Ba2SeICl in P3m1 by r2SCAN+SOC -> r2SCAN Eg w/ SOC 3.46 eV
Ba4Zr3TiO12 in P4/mmm by r2SCAN shifted to the HSE06 gap -> direct-transition absorption onset at α = 1 × 10⁴ cm⁻¹ 3.53 eV, computed absorption onset energy minus bandgap 0.20 eV, direct-transition absorption onset at α = 10 × 10⁴ cm⁻¹ 4.67 eV, direct absorption coefficient at 589 nm 0.00 per μm, ideal solar cell efficiency for a 0.5 μm thick absorber with direct absorption only 0.9 %
La2MnO2Se2 in P-4m2 by r2SCAN -> occupation n_2p per O atom 4.7, oxygen 2p band centre (filled states only, valence band top at zero) -2.63 eV, occupation n_4p per Se atom 4.9, selenium 4p band centre (filled states only, valence band top at zero) -1.74 eV
Cr6US8 in R-3 by r2SCAN -> EFG tensor eigenvalue Vzz for Cr -2.61 ×10²¹ V/m², electric field gradient asymmetry η at the chromium nucleus 0.29, Cr quadrupolar coupling constant CQ (absolute value) 9.46 MHz, highest NQR transition frequency for Cr 4.80 MHz
CdInIO6 in P-31c by r2SCAN -> mean Bader charge on cadmium atoms 1.45 e, mean Bader charge on indium atoms 2.01 e, mean Bader charge on iodine atoms 3.62 e, mean Bader charge on oxygen atoms -1.18 e
Y2Au3Ga5 in P-4m2 by r2SCAN -> free-carrier plasma energy without interband screening 5.25 eV, minimum unscreened ħω_p over polarizations 4.49 eV, energy of the lowest-lying plasmon 13.67 eV, solar absorptance at zero transmittance 40 %, VLT (10 nm film) 22 %, width of the hyperbolic frequency range 0.00 eV
NbCrP in P-62m by r2SCAN -> DOS(EF) 0.52 per eV per atom
Nb2Ni3Zn in Fmmm by r2SCAN -> free-carrier plasma energy without interband screening 4.75 eV, minimum unscreened ħω_p over polarizations 3.92 eV, energy of the lowest-lying plasmon 15.77 eV, solar absorptance at zero transmittance 37 %, VLT (10 nm film) 13 %, width of the hyperbolic frequency range 0.00 eV
Na2Ca3Si3O10 in C2/c by r2SCAN -> me* at 14° from a 0.47 m0, conduction-band effective mass at 14° from the normal to the (001) plane 0.50 m0, b-axis electron effective mass 0.53 m0
Ca2HgAsP in Cmc21 by r2SCAN -> EFG tensor eigenvalue Vzz for As -15.0 ×10²¹ V/m², electric field gradient asymmetry η at the arsenic nucleus 0.97, As quadrupolar coupling constant CQ (absolute value) 112 MHz, highest NQR transition frequency for As 64.4 MHz, EFG tensor eigenvalue Vzz for P -6.92 ×10²¹ V/m², electric field gradient asymmetry η at the phosphorus nucleus 0.46
BiMg2FeO6 in R3 by r2SCAN+U -> size of the spin moment per iron atom with spin-orbit interaction included 3.96 μB
MgNb4Ir5 in P4/mmm, 193Ir Mössbauer spectrum by r2SCAN -> ⟨δ⟩ relative to Ir metal 1.00 mm/s
Ba2Cu7(AsO4)6 in P-1 by r2SCAN+U -> occupation n_5p per Ba atom 5.9, barium 5p band centre (filled states only, valence band top at zero) -9.98 eV, occupation n_3d per Cu atom 9.2, copper 3d band centre (filled states only, valence band top at zero) -3.27 eV, occupation n_4s per As atom 0.5, arsenic 4s band centre (filled states only, valence band top at zero) -8.67 eV
ZrNb4Mn5 in P4/mmm by r2SCAN -> enthalpy of formation 0.0 eV atom⁻¹
ZnAlPSe in R3m by r2SCAN -> ΔE(VB1–VB2) 0.00 eV
PbGe2O6 in P-31m by r2SCAN+SOC -> energy separation of the spin-split valence bands 0.00 meV, linear-in-k valence-band spin-splitting parameter 0.00 eV Å, conduction band spin-splitting energy 0.00 meV, conduction band spin splitting parameter αc 0.00 eV Å